Simulation summary

Calculations on orthorhombic AlB4N5 [Imm2] (pressure: 12 GPa) with r2SCAN meta-GGA yield a lowest q = 0 optical phonon frequency ν_opt (minus sign if imaginary) of 306.4 cm-1, an average lattice thermal conductivity at 300 K of 238.7 W/m·K and a lattice thermal conductivity (κxx + κyy + κzz)/3 at 300 K with one isotope per element of 274.6 W/m·K.

With GW (G0W0@r2SCAN), we obtain for monoclinic Sc2InAlN4 [P2/m] a calculated direct band gap of 2.741 eV.

With r2SCAN+D3(BJ), we obtain for trigonal ZrSn2S5Se [P3m1] ((0001)-plane biaxial strain: -0.8%) a volume per atom of 23 Å3/atom.

With HSE06 hybrid DFT, we obtain for TlHfS2Cl [P21/m] (-1.5% uniaxial strain along [010]) a calculated E_gap of 2.2 eV.

With HSE06 hybrid DFT, we obtain for In2GaP2Sb [Cm] an electron effective mass of 0.06 m0.

Calculations on Ba2CuO2F [R-3m] (+1% biaxial strain in the (0001) plane) with r2SCAN meta-GGA yield a lattice constant a of 4.266 angstrom, a unit cell dimension c of 24.62 angstrom, a calculated density of 4.997 g/cm³, a ⟨dNN⟩ of 2.239 angstrom, a shortest Cu–neighbor distance in the first coordination shell of 1.789 angstrom and a longest center-to-vertex distance in the Cu coordination polyhedron of 1.789 angstrom.

Calculations on rhombohedral In3GaSe2S2 [R3m] (pressure: 3 GPa) with r2SCAN+D3(BJ) yield a dilatation ΔV/V of -7.651 %.

With LDA+U, we obtain for cubic ScMnCo4 [F-43m] a volume per atom of 12 Å3/atom.